- gas-phase ion-pair formation e⁻ + La(OH)(OiPr)2 → La(OH)(OiPr)⁺ + OiPr⁻ + e⁻: B2GP-PLYP-D3(BJ)//ωB97X-D3(BJ) (remark: not checked against measurements) thermodynamic threshold (T = 0 K) 7.78 eV
- initially bare W(110), then modified (added F: 21.2 per nm²), recoil ejection of F from the surface, kick along the outward normal to the F atom, which has 1 F-W bond to the surface and is outermost, 0.85 nm² cell at 0 K: r²SCAN d(F–W) for the bond to the surface before the kick 1.84 angstrom, QTAIM charge of the kicked F atom prior to the kick -0.58 e, mean Bader charge ⟨q_W⟩ of its bonding partners before the recoil 3.02 e
- ferroelectric o-phase (Pca21) Hf0.5Zr0.5O2 (111) layer between two grounded Ru (0001) contacts, 6 cation planes thick, ordered alloy, hcp Ru strained to fit the film, abrupt single-domain model, polarization counted from cubic fluorite, with Nb in place of the metal of the electrode's first plane at its top interface, polarized toward the top interface, at the interface that the polarization points toward: r2SCAN+rVV10 (remark: not checked against measurements; the film became distorted at an interface) surface density of contacts between the film's O and the electrode's Nb 17.7 per nm², shortest distance from a film oxygen atom to an electrode niobium atom 2.13 angstrom, average contact length d_avg from oxygen in the film to niobium in the electrode 2.28 angstrom, surface density of contacts between the film's Zr and the electrode's Nb 19.9 per nm², shortest distance from a film zirconium atom to an electrode niobium atom 2.94 angstrom, average contact length d_avg from zirconium in the film to niobium in the electrode 3.40 angstrom
- cubic Al1 Sc1 in Pm-3m, Co substitutional on Al, element-rich limits at μi = μi(pure element) or where a vacancy formation energy reaches zero, other compounds neglected: PBEsol on r2SCAN geometries (remark: not checked against measurements) heat of solution of bulk cobalt at the Sc-rich limit -0.55 eV, heat of solution of bulk cobalt at the Al-rich limit 0.38 eV
- pristine (110) facet of AlAs, reaction H2Se(g) → SeH* + H* (dissociative adsorption; SeH goes to the Al atom and H to the As atom) at two bonded surface atoms (bare Al and bare As), in-plane supercell area of 1.36 nm²: transition-state theory on rev-vdW-DF2//r2SCAN+rVV10 (remark: r2SCAN+rVV10 missed its lab check on barriers) log10 of the pseudo-first-order rate constant (s⁻¹) for reaction of a free site with the gas at 1 Torr and 400 °C 4.4, log10 of the pseudo-first-order rate constant (s⁻¹) for reaction of a free site with the gas at 1 Torr and 550 °C 4.1, log10 of the pseudo-first-order rate constant (s⁻¹) for reaction of a free site with the gas at 1 Torr and 700 °C 3.9, log_10 k(400 °C) for barrier crossing by the adsorbed reactant (k in s⁻¹) 8.1, log_10 k(550 °C) for barrier crossing by the adsorbed reactant (k in s⁻¹) 9.0, log_10 k(700 °C) for barrier crossing by the adsorbed reactant (k in s⁻¹) 9.7
- gaseous Zr(OMe)4(NCMe)⁺, doublet, cation of: (acetonitrile)tetramethoxozirconium: ωB97X-D3(BJ) maximum spin population on one MeO ligand (Hirshfeld) 0.95, Hirshfeld spin density on the acetonitrile ligand 0.00
- transition state of the gas-phase ligand exchange CoCp2 + Al(CH3)3 → Co(CH3)Cp + Al(CH3)2Cp, doublet path, step 1 of 2: ωB97X-D3(BJ) (remark: spin-contaminated) imaginary frequency ν‡ (absolute value) 153 1/cm, total Hirshfeld charge of the reactant 1 fragment 0.23 e, net spin population on the first reactant fragment 0.98
- Al1 N1, Pt substitutional on Al, charge 0, spin 3/2, about C3v symmetry, nucleus: N with 3 Al at 1.87 to 1.88 Å and 1 Pt at 2.09 Å, 2.09 Å from the atom with the most spin, mean of 3 alike: PBEsol on HSE06 geometries a_iso(¹⁴N) 5.75 MHz, ¹⁴N dipolar HFCC A_dip (A∥ = A_iso + 2A_dip) 2.88 MHz, e²Qq/h (¹⁴N) 2.49 MHz, atomic spin population (Voronoi partitioning) 0.300 electrons
- Si diffusion along the Ru(0001)/N-terminated TiN(111) coincidence interface, near-coincidence 16:13 cell, rotated through 13.9°, TiN layer under 0.3% and 0.3% in-plane strain: r²SCAN (remark: this method missed its lab check; an idealized interface) energy difference between substitutional Si and the most stable state of Si there 0.00 eV, ΔE(Si_Ru–V_Ru) vs. the lowest-energy Si configuration there 0.76 eV
- monoclinic Al7 In1 N8 in Cm, Mn substitutional on In, alloy with an ordered atomic arrangement: HSE (remark: this method missed its lab check on levels) zero-phonon line (ZPL) for electron capture at q = 0 2.33 eV, Franck-Condon shift dFC for capture of an electron by a center of charge 0 0.80 eV, mean phonon energy of the q → q − 1 electron-capture transition with q = 0 85 meV, lower bound on the Huang–Rhys factor S for electron capture in charge state 0 9.3, classical NMP barrier (e⁻ capture, initial charge state 0) 0.74 eV, free-to-bound emission peak (radiative electron capture, initial q = 0) 1.54 eV
- gaseous ZrCl3(NC4H8), name: trichloro(pyrrolidino)zirconium: binary-encounter-Bethe (BEB) theory on G0W0 levels//ωB97X-D3(BJ) (remark: not checked against measurements) σ_ion (total, electron impact, 10 eV) 0.0724 Å², σ_ion (total, electron impact, 12 eV) 0.473 Å², σ_ion (total, electron impact, 15 eV) 3.90 Å², σ_ion (total, electron impact, 20 eV) 10.3 Å², σ_ion (total, electron impact, 30 eV) 19.1 Å², σ_ion (total, electron impact, 50 eV) 26.1 Å²
- near-interface O vacancy in SiO2/Si(110), 0.7 Å deep in the a-SiO2 layer measured from interface 1, bonded to 2 Si: r²SCAN (remark: one site in one model; shallow levels aren't counted) q for all EF within the Si band gap 0.00 e